Calculated properties

1. monoclinic Cs2Ac2ZrSe6 (space group C2/m), Ac_{Zr} defect: HSE06 (remark: further charges may be stable) transition level ε(+/-) measured from the VBM 0.10 eV, transition level ε(+/-) measured down from the CBM 2.59 eV
2. cubic Sc2O3 (space group Ia-3), C_{i} defect: HSE06 (remark: further charges may be stable) transition level ε(4+/2+) measured from the VBM 2.66 eV, transition level ε(4+/2+) measured down from the CBM 3.05 eV, transition level ε(2+/+) measured from the VBM 3.29 eV, transition level ε(2+/+) measured down from the CBM 2.42 eV, transition level ε(+/0) measured from the VBM 3.78 eV, transition level ε(+/0) measured down from the CBM 1.93 eV
3. AgCdAlTe3 (space group Cm), Cd on Ag's site: r²SCAN+rVV10 with HSE06 band edges transition level ε(+/0) measured from the VBM 1.30 eV, transition level ε(+/0) measured down from the CBM 0.02 eV
4. olivine-type Mg2SiS4, Li_{Mg} defect, Wyckoff 4c, x = 0.23, y = 0.25, z = 0.49: r²SCAN with HSE06 band edges transition level ε(0/-) measured from the VBM 0.69 eV, transition level ε(0/-) measured down from the CBM 3.33 eV
5. CsTaB2O6 (space group Pmn21), Ce on Ta's site: r²SCAN with HSE06 band edges transition level ε(+/0) measured from the VBM 1.25 eV, transition level ε(+/0) measured down from the CBM 3.69 eV, transition level ε(0/-) measured from the VBM 1.30 eV, transition level ε(0/-) measured down from the CBM 3.63 eV, transition level ε(-/2-) measured from the VBM 4.35 eV, transition level ε(-/2-) measured down from the CBM 0.58 eV
6. HfO2 (space group Pca21), Mg on Hf's site next to Ta on Hf's site: PBE0 (remark: some electrons of Mg_Hf–Ta_Hf(-5) may be the host's own; Mg_Hf–Ta_Hf(-5) may not be converged) transition level ε(2-/5-) measured from the VBM 5.94 eV
7. rhombohedral RbLuO2 (space group R-3m), Ce_{Lu} defect: r²SCAN with HSE06 band edges transition level ε(+/0) measured from the VBM 3.34 eV, transition level ε(+/0) measured down from the CBM 1.68 eV
8. orthorhombic ordered Bi2Se1.5S1.5 (space group Pmc21), Se_{S} defect, 2b site (0.5, 0.45, 0.27): r²SCAN+rVV10 with HSE06 band edges (remark: further charges may be stable) transition level ε(2+/0) measured from the VBM 0.37 eV, transition level ε(2+/0) measured down from the CBM 1.31 eV
9. monoclinic Ca2Sb2S5 (space group P21/c), Sb_{i} defect: r²SCAN+rVV10 with HSE06 band edges (remark: further charges may be stable) transition level ε(0/-) measured from the VBM 1.69 eV, transition level ε(0/-) measured down from the CBM 0.45 eV
10. diamond (C), C_{i}-Sn_{C} complex: HSE06 (remark: Sn_C–C_i(-1) may not be converged; Sn_C–C_i(-2) may not be converged) transition level ε(-/2-) measured from the VBM 5.15 eV, transition level ε(-/2-) measured down from the CBM 0.16 eV
11. orthorhombic ZnMoTeO6 (space group P21212), Mo_{Te} defect: r²SCAN+rVV10 with HSE06 band edges (remark: further charges may be stable) transition level ε(2+/+) measured from the VBM 2.10 eV, transition level ε(2+/+) measured down from the CBM 2.03 eV, transition level ε(+/0) measured from the VBM 2.60 eV, transition level ε(+/0) measured down from the CBM 1.53 eV, transition level ε(0/-) measured from the VBM 3.17 eV, transition level ε(0/-) measured down from the CBM 0.96 eV
12. rhombohedral CsTmS2 (space group R-3m), V_{Cs} defect: r²SCAN+rVV10 with HSE06 band edges (remark: further charges may be stable; 4f levels left out) transition level ε(0/-) measured from the VBM 0.36 eV, transition level ε(0/-) measured down from the CBM 2.64 eV